[r2SCAN+rVV10//rev-vdW-DF2] reaction Hf(MeCp)(CH3)* → Hf(MeCp)* + CH3* on Si-terminated HfSi(210) (axes b < c < a) (remark: this method puts whole depositions too far uphill): reaction energy (each species adsorbed separately) = 1.12 eV
[LAK with a full core hole on r2SCAN geometries] amorphous InGaZnO_x (In/Ga/Zn molar ratio 2/3/1), O atom (of a hydroxyl; neighbours In at 2.15 Å (which has 6 O), In at 2.24 Å (6 O), In at 2.39 Å (5 O); H at 0.981 Å; 0.98 Å from the defect) at interstitial H (charge +1; as a hydroxyl; nearest metals Ga at 2.6 Å, In at 2.6 Å, Ga at 2.7 Å, In at 2.8 Å and In at 3.0 Å), 1 eV broadening, energy scale calibrated to ZnO's measured peak (remark: not checked against measurements; a learned potential made the glass): peak cross-section of the O K-edge absorption (1st of 2 peaks) = 1.24 Mb, peak cross-section of the O K-edge absorption (2nd of 2 peaks) = 0.40 Mb
[B2GP-PLYP-D3(BJ)//ωB97X-D3(BJ)] gas-phase ion-pair formation e⁻ + ZrCl(NMe2)2 → ZrCl(NMe2)⁻ + NMe2⁺ (rearranged) + e⁻ (remark: not checked against measurements): thermochemical threshold energy at 0 K = 9.03 eV
[PBEsol] a single Co adatom at an A step (with a square microfacet) of Ag(111) (remark: the same calculation in r2SCAN+rVV10 missed its lab check on metal adatoms): adsorption energy at the step's foot, from the free atom (negative if bound) = -3.552 eV
[HSE06] intact O2 molecule in the interstitial space of amorphous In–Ga–Zn oxide (In/Ga/Zn = 2/1/2), mean over sites beside voids (remark: a learned potential made the glass; not checked against measurements, and a related check on crystals missed): transition level below conduction band (-1/-2) = 0.36 eV
[optB88-vdW//rev-vdW-DF2] reaction MoH2Cp2(g) + 2/3 Si3H8(g) → MoSi2(s) + 2 CpH(g) + 8/3 H2(g) (remark: this method missed its lab check, putting depositions too far uphill): electronic reaction energy = -1.34 eV, reaction free energy with each gas at 1 bar (200 °C) = -3.06 eV, reaction free energy with each gas at 1 bar (300 °C) = -3.41 eV, reaction free energy with each gas at 1 bar (400 °C) = -3.75 eV
[RPBE] isolated Pd adatom at a close-packed step edge of Mo(110) (remark: the same calculation in r2SCAN+rVV10 missed its lab check on metal adatoms): adsorption energy at the step's foot, from the free atom (negative if bound) = -4.001 eV
[r2SCAN molecular dynamics] rearranged form of bare monoclinic HfO2(001), then modified (added HCl: 5.7 per nm²), recoil ejection of HfCl from the surface, kick along the outward normal to the group HfCl as a whole, which has 5 Hf-O and 1 Hf-Cl bonds to the surface and whose Hf lies 2.21 Å below the highest atom, 1.06 nm² cell at 0 K, one trajectory after a recoil of 15.44 eV, the departing fragment being the kicked atoms with any ligands that hung on them, less any that have broken away (remark: may be off, as the trajectory didn't conserve energy well): greatest force pulling the departing fragment back = 5.93 eV/Å, rise of the departing fragment at the greatest force = 0.59 Å
[r2SCAN+rVV10] β-Si3N4(0001) functionalized with NH2 at 6.0/nm² and NH at 6.0/nm², band of the antisymmetric N-H stretch of NH2 bonded to Hf (the lower in wavenumber of 2 such; one mode per cell) at the reacting site before the step N-HfCl(NH2)2* + NH3 → N-Hf(NH2)3* + HCl (earlier: HfCl4 binds at N-H and loses Cl as HCl, then NH3 replaces the grafted group's Cl with NH2, releasing HCl (twice)), 1.5 nm² cell (remark: such values missed their lab check in r2SCAN+rVV10): harmonic wavenumber = 3501 cm-1, anharmonic wavenumber (Morse estimate) = 3343 cm-1, harmonic wavenumber with D in place of H = 2574 cm-1
[r2SCAN + T-matrix and Boltzmann transport] ZB InP, Au_i, charge +1, no free-carrier scattering, 1e20 defects/cm³ (remark: this method missed its lab check on dopants that give free carriers; the defect's scattering is probably a little low): lattice thermal conductivity at 300 K (free paths limited by boundaries to 20 nm) = 3.15 W/(m K), lattice thermal conductivity at 300 K (free paths limited by boundaries to 100 nm) = 5.72 W/(m K), lattice thermal conductivity at 300 K (free paths limited by boundaries to 1000 nm) = 8.97 W/(m K)
[r2SCAN ΔSCF on r2SCAN+rVV10 geometries] clean, distorted cubic TaN(100) surface, surface Ta atom (bonded to 5 N, and to Si of the adsorbate; 0.5 Å below the adsorbate-free surface's top heavy atom) beside intact adsorbed SiHCl3, coverage 0.65 per nm² (remark: its lab check passed, but had no case like this; the thin slab distorts; the surface is metastable, as it has a lower form; partly dissociated, with a bond stretched by over 18%; the slab is probably too thin, so it may be 0.4 eV off; its calibration, in a metal, may not carry over; at best metastable, as a reacted form is lower): core-level Ta 4f7/2 binding energy (from the Fermi level, calibrated to one measured line) = 23.72 eV
[DD-RSH-CAM] tetragonal BaTiO3, Be_Ti (remark: the perfect host is probably unstable at 0 K; this charge state isn't settled): distance from the Be atom to its nearest neighbour, O (charge +2) = 1.61 Å, displacement of the Be atom from the lattice site (charge +2) = 0.99 Å, distance from the Be atom to its nearest neighbour, O (charge +1) = 1.63 Å, displacement of the Be atom from the lattice site (charge +1) = 0.82 Å, distance from the Be atom to its nearest neighbour, O (charge -2) = 1.56 Å, displacement of the Be atom from the lattice site (charge -2) = 0.89 Å
[HSE06] As vacancy close to the In0.5Ga0.5As(110)/Al2O3 interface, 5.0 Å into the In0.5Ga0.5As from interface 1, the upper (110) face of In0.5Ga0.5As against Al2O3, at a site bonded to 2 Ga + 2 In (remark: one site in one model; a metastable level; includes a wider rearrangement of the stack; this method missed its lab check; includes rebonding): mass-weighted displacement ΔQ between the charge states (0/-1) = 14.7 amu^½ Å
[ωB97M-V//r2SCAN+rVV10] H-precovered AlN(0001), reaction site excepted, reaction GaCl(g) + NH2* → NH(GaHCl)* (insertion in a surface bond) at a surface Al atom, H on three top atoms in four, a neighbouring Al bears H, 1.00 nm² cell (remark: not checked against measurements; a lower path may exist; other bonds change too; the surface rearranged as it relaxed): reverse barrier = 2.33 eV
[r2SCAN+rVV10] a bilayer of PtSSe (Se-Pt-S from the bottom) on HfS2 in AbC AcB stacking, sites lettered from the bottom, anions in capitals, strained to a common lattice (remark: not checked against measurements): interlayer spacing between the facing atomic planes = 3.114 Å, electrostatic potential step (vacuum above minus below) = -732.4 mV, interlayer shear mode of rigid layers = 15.0 cm-1, interlayer breathing mode of rigid layers = 29.2 cm-1, electron transfer from the lower layer to the upper = -0.29 ×10¹² cm⁻²
[HSE06 on r2SCAN geometries] amorphous InGaZnO_x (In/Ga/Zn molar ratio 3/1/1), O atom (bonded to 3 In and 1 Zn; 3.87 Å from the defect) at an O vacancy with one H 2.7 Å away (charge -1; as H on metal; the missing O was bonded to 4 In; the metals nearest to the vacant site are In at 1.9 Å, In at 2.3 Å, In at 2.6 Å, In at 2.7 Å and In at 2.8 Å) (remark: such values missed their lab check; a learned potential made the glass; it may ionize in a larger cell; metals trap two of the electrons, and in HSE06 such forms are almost never as stable as charge +1): quadrupole coupling C_Q of ¹⁷O = 3.95 MHz